DFT results

Al4Cr (space group I4/m) by r²SCAN (remark: doubtful: it relaxed to a cell whose proportions differ from the given one's by over 8%) -> net magnetic moment μ 0.52 μB per atom
CoHfSi2Zr(100) surface (space group I-4m2), 7.6 Å thick film by HSE06 -> net magnetic moment μ 0.51 μB per atom
CoMnNi2Pt2(001) surface (space group P2/m), 6.3 Å thick film by LDA -> net magnetic moment μ 1.23 μB per atom
Co5Ir2(11-20) surface (space group R-3m), 3.9 Å thick film by r²SCAN -> net magnetic moment μ 1.52 μB per atom
clinopyroxene FeGe2NaO6(110) surface, 13.1 Å thick film by r²SCAN (remark: not the ground state) -> net magnetic moment μ 0.50 μB per atom
MnPdS2(10-10) surface (space group R-3m), 4.5 Å thick film by GGA-PBEsol -> net magnetic moment μ 0.48 μB per atom
CrRh4 (space group I4/m) by rVV10 -> net magnetic moment μ 0.25 μB per atom
Br6CuPd (space group C2/m), sheet, 2-layer-thick film by LDA -> net magnetic moment μ 0.00 μB per atom
C3Ti2V2(001) surface (space group C2/m), 9.9 Å thick film by GGA-PBEsol -> net magnetic moment μ 0.15 μB per atom
FeRuAg2O8 (space group I-4) by AM05 -> net magnetic moment μ 0.11 μB per atom
InCrO2 (space group R-3m), (11-20) surface, 9.0 Å film by r²SCAN -> net magnetic moment μ 0.75 μB per atom
Fe4GaZn(110) surface (space group C2/m), 7.0 Å thick film by r²SCAN -> net magnetic moment μ 1.68 μB per atom
MnS2 (space group R-3m), sheet, 4-layer-thick film by vdW-DF2 -> net magnetic moment μ 0.98 μB per atom
CMo2Ta, (11-20) film, film thickness ~8 Å, plane indexed on the ordered lattice, V replacing the outermost Mo atoms by GGA-PBEsol -> net magnetic moment μ 0.15 μB per atom
Mg2NiO3(11-20) surface (space group P-3m1), 6.0 Å thick film by HSE06 -> net magnetic moment μ 0.33 μB per atom
ScFeCo2C (space group P4/mmm) by LAK -> net magnetic moment μ 0.95 μB per atom
AlNi2Pt3(010) surface (space group Cmmm), 11.6 Å thick film by r²SCAN -> net magnetic moment μ 0.39 μB per atom
GaInLa6Mn2S14 (space group P3) by r²SCAN+rVV10 (remark: not the ground state) -> net magnetic moment μ 0.42 μB per atom
Co2Ru3(10-10) surface (space group P-3m1), 9.1 Å thick film by GGA-PBEsol -> net magnetic moment μ 0.59 μB per atom
Co4FeNi2(11-20) surface (space group R3m), 4.9 Å thick film by r²SCAN -> net magnetic moment μ 1.76 μB per atom
Fe4Si2Y(100) surface (space group P42/mnm), 10.5 Å thick film by MS-B86bl -> net magnetic moment μ 0.65 μB per atom
Co2IrNi, (11-20) film, approx. thickness 8 Å, Ru instead of the outermost Co by HISS (remark: doubtful: the run may have ended in a false, metastable or unconverged electronic or spin state) -> net magnetic moment μ 1.44 μB per atom
GeMnZr(001) surface (space group I4/mmm), 13.5 Å thick film by r²SCAN -> net magnetic moment μ 1.06 μB per atom
Ni5Pt4 (space group I4/mmm) by MS-B86bl -> net magnetic moment μ 0.60 μB per atom
FeSc2Ge2 (space group Immm) by r²SCAN+rVV10 -> net magnetic moment μ 0.33 μB per atom
CoFe5Pt4(110) surface (space group Pmmm), 4.3 Å thick film by PBEsol+SOC -> net magnetic moment μ 1.88 μB per atom
Ba2N2Ni(001) surface (space group I4/mmm), 18.9 Å thick film by r²SCAN -> net magnetic moment μ 0.40 μB per atom
AlB3Co8 (space group P422) by GGA-PBEsol -> net magnetic moment μ 0.62 μB per atom
BC3Co2Gd2 (space group P1) by r²SCAN (remark: doubtful) -> net magnetic moment μ 1.66 μB per atom
Br3CsNi (space group P63/mmc) by r²SCAN -> net magnetic moment μ 0.40 μB per atom
Fe4Ge, (110) film, approx. thickness 9 Å, Os instead of the outermost Fe by r²SCAN -> net magnetic moment μ 1.72 μB per atom
VOF (space group P41212) by GGA-PBEsol -> net magnetic moment μ 0.67 μB per atom